Simulation summary

compound & system & theory & remark & E_seg vs. substitutional solute in bulk Mo (E_seg < 0: segregation favored) [eV] \\
\hline
Ir at the Σ13 (510)[001] symmetric tilt grain boundary in bcc Mo & substituting for Mo 2.2 Å from the boundary plane, one solute atom per 0.76 nm² & r2SCAN & this method missed its lab check & -0.67 \\
magnesium at the coincidence-lattice interface between Mo(110) and the Si-terminated (111) face of cubic 3C-SiC & substituting for Mo 1.0 Å from the interface plane, one solute atom per 0.84 nm², matched at 6:5 surface cells, rotated by 19.5°, SiC strained by 2.3% and 0.2% & r2SCAN & not checked against measurements; an idealized interface, with no sites tried inside the SiC & -0.53 \\
Ru at the coincidence interface of Mo(110) with Ru(0001) & substituting on the most compressed Mo site, one solute atom per 1.05 nm², matched at 15:16 surface cells, rotated by 24.7°, Ru strained by 3% and 0.9% & r2SCAN & not checked against measurements; an idealized interface, with no sites tried inside the Ru & -0.38 \\
aluminum at the coincidence-lattice interface of molybdenum (110) with the nitrogen-terminated (0001) face of WC-type TaN & substituting on the most compressed Mo site, one solute atom per 1.05 nm², matched at 15:14 surface cells, rotated by 0.4°, TaN strained by 1.4% and -0.7% & r2SCAN & not checked against measurements; an idealized interface, with no sites tried inside the TaN & 0.43 \\
nickel at the coincidence-lattice interface of molybdenum (110) with the nitrogen-terminated (111) face of TiN & substituting on the most compressed Mo site, one solute atom per 0.98 nm², matched at 14:13 surface cells, rotated by 0.8°, TiN strained by 0.2% and -2.7% & r2SCAN & not checked against measurements; an idealized interface, with no sites tried inside the TiN & 0.38 \\